DFT results

According to GGA-PBEsol, SrIrGe2 (space group R-3m) (on the lattice of SrNiGe2) has a calculated band gap of 0.00 eV. According to TASK, Te (space group P3121) has a calculated band gap of 0.76 eV. Measurements on it find a band gap of 0.32 eV (300 K, direct). According to HSE06 hybrid DFT, Lu3CuO6 (space group P-1) has a calculated band gap of 2.02 eV. At the r²SCAN+rVV10 level, ordered Si0.25Ge0.75 (space group R-3m) shows a calculated band gap of 0.60 eV. At the GGA-PBEsol level, NiZrF6 (space group Fm-3m) (+1.5% biaxial strain in the (001) plane, other dimensions held) shows a calculated band gap of 1.34 eV. At the DFT-LDA level, Pd3Pt3GeSi2 (space group P-6) shows a calculated band gap of 0.00 eV. At the r²SCANh level, Sr3AlPO3 (space group P63/mmc) shows a calculated band gap of 1.77 eV. At the DD-r²SCANH level, Sr2RuH6 (space group Fm-3m) (+1% biaxial strain in the (001) plane) shows a calculated band gap of 4.65 eV. According to DFT-LDA, MgMoN2 (space group P63/mmc) (+6.75% shear strain between [0001] and [11-20]) has a calculated band gap of 0.69 eV. At the r2SCAN meta-GGA level, AlRuGa (space group Cmcm) shows a calculated band gap of 0.00 eV. At the HSE06 hybrid DFT level, Ti4Ni4In2BiSb (space group I-4) (-1% biaxial strain in the (001) plane) shows a calculated band gap of 0.56 eV. At the HSE06 hybrid DFT level, KTlI2 (space group R3m) (+4.5% uniaxial strain along [11-20], other dimensions held) shows a calculated band gap of 3.60 eV. According to r2SCAN meta-GGA, Cr2Ta2C3 (space group C2/m) (+1% biaxial strain in the (010) plane) has a calculated band gap of 0.00 eV. At the HSE06 hybrid DFT level, Nb4Co3Ir (space group I4/mmm) (-4.5% uniaxial strain along [110]) shows a calculated band gap of 0.00 eV. At the BLYP+D3 level, Zn3In3As2PTe3 (space group Cm) shows a calculated band gap of 0.28 eV. At the DD-RSH-CAM level, CuAlSnSe4 (space group I-4) (+2% biaxial strain in the (001) plane) shows a calculated band gap of 2.24 eV. In experiments on unstrained CuAlSnSe4 (tetragonal), the band gap is 1.9 eV. According to r²SCAN+SOC, WAlO4 (space group Cmmm) (-3% uniaxial strain along [001]) has a calculated band gap of 0.00 eV. At the HSE12 level, CuF3 (space group R-3c) (remark: doubtful) shows a calculated band gap of 0.00 eV. At the r²SCAN+SOC level, Pt3Ag (space group Cmmm) shows a calculated band gap of 0.00 eV. According to r²SCAN+D3(BJ), BiSbTe3 (space group C2/m) has a calculated band gap of 0.61 eV. According to HSE06 hybrid DFT, NaAlSe2S (space group Cm) has a calculated band gap of 1.12 eV. According to HSE06 hybrid DFT, HfSnPtSeS5 (space group P1) has a calculated band gap of 2.05 eV. At the DFT-LDA level, GeSeS (space group P2/m) shows a calculated band gap of 0.00 eV. According to DD-RSH-CAM, Al2BP3 (space group I-4m2) has a calculated band gap of 1.69 eV.